Simulation summary

formula & space group & method & result \\
\hline
monoclinic Ga₁₀GeO₂₀Pb₃ & C2/m, no. 12 & DFT-r2SCAN & electron band mass 0.79 m_0 \\
Na2CuHgBr6 & P1 & r²SCAN+U+rVV10 & Bader volume averaged over Na sites 9.7 Å^3; Bader volume averaged over Cu sites 12.7 Å^3; Bader volume averaged over Hg sites 22.8 Å^3; Bader volume averaged over Br sites 37.2 Å^3 \\